face-centered cubic silver
functional: DFT (PBEsol)
D(E) averaged from about 0.2 eV below to about 0.2 eV above E_F: 0.265 states/eV per atom
avg. Fermi velocity v_F: 14.12 10⁵ m/s

YScAlN₃ [P3m1]
functional: PET-MAD-S 1.6 (machine-learned potential)
volume: 11.4 Å^3/atom

VFeCoGe [F-43m], -2.25% uniaxial strain along [111], other dimensions held
functional: DFT-LDA
computed E_g: 0.00 eV

BaAgNiP2 [I-4m2]
functional: DFT (PBE)
D(E) averaged from about 0.2 eV below to about 0.2 eV above E_F: 0.632 states/eV per atom

Zr₂Ta₂WRe [C2/m]
functional: r2SCAN meta-GGA
E_form: -0.25 eV atom⁻¹

sodium bismuth sulfide (NaBiS₂) [Fddd]
functional: DFT (PBEsol)
cell parameter a: 7.945 Å
lattice constant b: 7.948 Å
c-axis lattice parameter: 11.62 Å
density: 5.361 g/cc
mean nearest-neighbor separation: 2.802 Å

Sr₂MnTeO₆ [I4/m]
functional: HSE06 hybrid DFT
remark: not the ground state
total magnetic moment per atom: 0.50 μB per atom

Cd2Zn2S3Se [P3m1], +1% uniaxial strain along [0001]
functional: DFT (PBEsol)
mean transverse strain ε_trans: -0.325 %